compound, case, functional, remark, result
"hydrogen-terminated Si(001)-2×1 surface, in-plane strain −1.5% (positive = tensile)", "reaction SiH4(g) + H* → SiH3* + H2(g) (exchange with a surface group; the molecule's Si atom gives one of its own H atoms to the leaving group, and takes the surface's) at a surface Si atom, A = 2.29 nm² per surface cell", transition-state theory on ωB97M-V//r2SCAN+rVV10, not checked against measurements, "log10(rate/s⁻¹) per free site from the gas at 1 Torr, 400 °C -11.9; log10(rate/s⁻¹) per free site from the gas at 1 Torr, 600 °C -7.8; log10(rate/s⁻¹) per free site from the gas at 1 Torr, 800 °C -5.2; log10(rate/s⁻¹) per free site from the gas at 1 Torr, 1000 °C -3.4; log10 of the rate constant in s⁻¹ from the adsorbed state at 400 °C -4.7"
hydroxylated α-cristobalite SiO₂(101) with 4.9 single silanols per nm², "reaction O-MoOCl3* + H2O → O-MoCl3(OH)2* (addition across a double bond; following O-H* + MoOCl4 → O-MoOCl3* + HCl; the grafted Mo is bonded to one O of the surface), A = 1.63 nm² per surface cell", transition-state theory on ωB97M-V//r2SCAN+rVV10, not checked against measurements; a higher saddle may lie on the way, "log10(rate/s⁻¹) per free site from the gas at 1 Torr, 100 °C -14.1; log10(rate/s⁻¹) per free site from the gas at 1 Torr, 200 °C -10.8; log10(rate/s⁻¹) per free site from the gas at 1 Torr, 300 °C -8.6; log10(rate/s⁻¹) per free site from the gas at 1 Torr, 400 °C -7.1; log10 of the rate constant in s⁻¹ from the adsorbed state at 100 °C -13.9; log10 of the rate constant in s⁻¹ from the adsorbed state at 200 °C -8.4"